DFT results

formula	case	functional	remark	segregation energy from an interstitial site in bulk Ta (negative if bound) [eV]
C-doped Σ3 (111)[1-10] symmetric tilt grain boundary in bcc Ta	most stable interstitial site, one solute atom per 0.76 nm²	DFT (r2SCAN)	this method missed its lab check	-0.82